HSEsol run on orthorhombic ZnCs2Br4 (No. 62) finished: heat of formation = -1.63 eV atom⁻¹
DFT-r2SCAN run on tetragonal Ac2O2S (No. 139) finished: heat of formation = -3.35 eV atom⁻¹
DFT-r2SCAN run on rhombohedral RuTlF6 (No. 166) finished: heat of formation = -2.08 eV atom⁻¹
r²SCAN+rVV10 run on tetragonal TaK2Br6 (No. 139) finished: heat of formation = -1.46 eV atom⁻¹
DFT-r2SCAN run on triclinic RuBr2Cl6 (No. 2) finished: heat of formation = -0.44 eV atom⁻¹
r²SCAN+U+rVV10 run on AgPdCrF6 (R3) finished: heat of formation = -2.04 eV atom⁻¹
r²SCAN+rVV10 run on rhombohedral CoCuBi2O6 (No. 146) finished: heat of formation = -1.16 eV atom⁻¹
r²SCAN+rVV10 run on SrHfP2 (R-3m) finished: heat of formation = -1.41 eV atom⁻¹
r²SCAN+U+rVV10 run on TiVCl4 (P2/m) finished: heat of formation = -1.75 eV atom⁻¹
r²SCAN+U run on double perovskite PtCoLa2O6 finished: heat of formation = -2.48 eV atom⁻¹
rev-vdW-DF2 run on hexagonal AuKTe (No. 194) finished: heat of formation = -0.66 eV atom⁻¹
DFT-r2SCAN run on LaIrSi2 (Cmcm) finished: heat of formation = -1.01 eV atom⁻¹
DFT-r2SCAN run on cubic BeRh2Ti (No. 225) finished: heat of formation = -0.87 eV atom⁻¹
DFT-r2SCAN run on cubic Ru2ScPa (No. 225) finished: heat of formation = -0.54 eV atom⁻¹
DFT-r2SCAN run on beta′-ZnAg (No. 221) finished: heat of formation = -0.03 eV atom⁻¹; vs experiment: formation enthalpy -6.27 kJ/mol (β-brass (B2), 298 K)
DFT-PBE run on monoclinic B2H6 (No. 14), no spin finished: heat of formation = -0.04 eV atom⁻¹
optB86b-vdW run on AlCl2F (C2/m) finished: heat of formation = -2.33 eV atom⁻¹
DFT-r2SCAN run on Cu4SbTe3 (Pmm2) finished: heat of formation = -0.02 eV atom⁻¹
r²SCAN+rVV10 run on monoclinic ZrSr2Cl8 (No. 15) finished: heat of formation = -2.54 eV atom⁻¹
DFT-PBE run on rhombohedral Ho4Ba3O9 (No. 155) finished: heat of formation = -3.19 eV atom⁻¹
DFT-r2SCAN run on orthorhombic Ga2Ti (No. 63) finished: heat of formation = -0.39 eV atom⁻¹
r²SCAN+U run on Al3MoO6 (R3) finished: heat of formation = -2.96 eV atom⁻¹
DFT-PBE run on antifluorite K2Te finished: heat of formation = -1.04 eV atom⁻¹
r²SCAN+rVV10 run on triclinic HgCrB2F8 (No. 2) finished: heat of formation = -2.67 eV atom⁻¹